{"compound": "second transition state in the aqueous cleavage of the Si-Sb bond of Si(OH)3-SbH2 (a cluster model of antimony-doped silicon) by water", "system": "3 further explicit waters, in pure water, associative path; at this point: Si-Sb breaks and H transfer", "method": "ωB97M-V/SMD//B3LYP-D4", "Wiberg bond index of the Si–Sb bond to the leaving group": 0.30, "IAO partial charge of the central Si [e]": 1.83, "leaving-antimony IAO charge [e]": -0.44}
{"compound": "the first transition state in the aqueous cleavage of the Si-Sb bond of SiH2(OH)-SbH2 (a cluster model of antimony-doped silicon) by F⁻ with NH4⁺", "system": "3 further explicit waters, etchant at 1 mol/L, its parts already together, associative path; at this point: Si-F forms", "method": "ωB97M-V/SMD//B3LYP-D4", "remark": "the vibrations don't confirm a saddle", "Wiberg bond index of the Si–Sb bond to the leaving group": 0.96, "IAO partial charge of the central Si [e]": 0.88, "leaving-antimony IAO charge [e]": 0.15, "Si-F Wiberg bond order (forming bond)": 0.14}